{"formula": "C3N2NbTi4", "sg": "R-3m", "case": "neutral C antisite on the N site (C_N), 40-atom cell", "xc": "HSE06 hybrid DFT", "density of states within about 0.4 eV of the Fermi energy [states/eV per atom]": 0.226}
{"formula": "InS6Ti3", "sg": "P-3m1", "xc": "vdW-DF-C09", "density of states within about 0.4 eV of the Fermi energy [states/eV per atom]": 0.383}
{"formula": "C3Ge4Si7", "sg": "Cm", "case": "neutral Si vacancy (V_Si) (site 7 of 7), 42-atom cell", "xc": "r2SCAN meta-GGA", "density of states within about 0.4 eV of the Fermi energy [states/eV per atom]": 0.168}
{"formula": "In2Pt5Rh", "sg": "Pbam", "case": "substitutional Au impurity at the Rh site (Au_Rh), 1 in 4", "xc": "HSE06 hybrid DFT", "density of states within about 0.4 eV of the Fermi energy [states/eV per atom]": 0.557}
{"formula": "FeMoV6", "sg": "Pm-3", "case": "neutral vanadium antisite on the Mo site, 32-atom cell", "xc": "DFT (PBEsol)", "density of states within about 0.4 eV of the Fermi energy [states/eV per atom]": 1.110}
{"formula": "Cu9In2Ti", "sg": "R-3m", "case": "substitutional Pb impurity at the In site (Pb_In), 1 in 8", "xc": "HSE06 hybrid DFT", "density of states within about 0.4 eV of the Fermi energy [states/eV per atom]": 0.381}
{"formula": "La8Sb5Si", "sg": "I-4", "xc": "TM", "density of states within about 0.4 eV of the Fermi energy [states/eV per atom]": 0.889}
{"formula": "CoNi2W", "sg": "I-4m2", "case": "neutral Ni vacancy (V_Ni) (site 1 of 2), 32-atom cell", "xc": "DFT (PBEsol)", "density of states within about 0.4 eV of the Fermi energy [states/eV per atom]": 0.791}
{"formula": "Pt4Zr3", "sg": "R-3", "case": "substitutional Co impurity at the Pt site (Co_Pt) (site 1 of 3), 1 in 16", "xc": "WC", "density of states within about 0.4 eV of the Fermi energy [states/eV per atom]": 0.681}
{"formula": "As8Hf3Y5", "sg": "R-3m", "case": "substitutional Ge impurity at the As site (Ge_As) (next to 3 Hf and 3 Y), 1 in 16", "xc": "r2SCAN meta-GGA", "density of states within about 0.4 eV of the Fermi energy [states/eV per atom]": 0.270}
{"formula": "WMoRh2Co4", "sg": "Amm2", "case": "Fe substituting for Mo, 1 in 4", "xc": "DFT (PBEsol)", "density of states within about 0.4 eV of the Fermi energy [states/eV per atom]": 0.902, "degree of spin polarisation around E_F [%]": 1.27, "total magnetization of the cell [μB]": 11.66, "largest single-site spin moment (m_max) [μB]": 2.842}
{"formula": "O8Ti4V", "sg": "C2/m", "case": "substitutional Mn impurity at the Ti site (Mn_Ti) (site 3 of 3), 1 in 8", "xc": "DFT (PBEsol)", "density of states within about 0.4 eV of the Fermi energy [states/eV per atom]": 0.470, "degree of spin polarisation around E_F [%]": 9.82, "total magnetization of the cell [μB]": 4.535, "largest single-site spin moment (m_max) [μB]": 1.942}